| formula | space group | system | theory | remark | result | lab value |
|---|---|---|---|---|---|---|
| SrMoSe4 | I41/a | - | PBEsol | doubtful: the gap is so narrow that the bands may be inverted | directional harmonic mean hole mass ⟨1/m<sub>h</sub>*⟩⁻¹ 0.811 m_e | - |
| rhombohedral BeZnSeTe | No. 160 | -2% biaxial strain in the (0001) plane | LDA | - | average volume per atom 20.8 Å³/atom | - |
| D022-TiGa3 | I4/mmm | - | PBE | - | DOS within ~0.2 eV of E<sub>F</sub> 0.377 states/eV per atom; mean Fermi velocity ⟨v<sub>F</sub>⟩ 5.369 10⁵ m/s | - |
| cubic ZrPtGe | No. 216 | -1% biaxial strain in the (111) plane | GW (G0W0 from PBE) | - | theoretical band gap 1.48 eV | - |
| VFeSb | F-43m | at 2 GPa | PBEsol | - | average volume per atom 15.4 Å³/atom | - |
| tetragonal KRh<sub>2</sub>P<sub>2</sub> | No. 139 | - | PET-OMAD-S (machine-learned potential) | - | elastic stiffness constant C<sub>44</sub> 23.78 GPa; VRH Poisson's ratio 0.226; longitudinal acoustic velocity (polycrystalline average) 4.452 km/s; S-wave velocity of the polycrystalline material 2.650 km/s; θ<sub>D</sub> from elastic constants 325.0 K | - |
| tetragonal ScAg<sub>2</sub> | No. 139 | - | PET-OMAD-S (machine-learned potential) | - | average volume per atom 18.0 Å³/atom | - |
| ZnSe | - | - | HSE06@PBE | - | theoretical minimum direct energy gap 2.370 eV | band gap 2.8 eV (0 K) |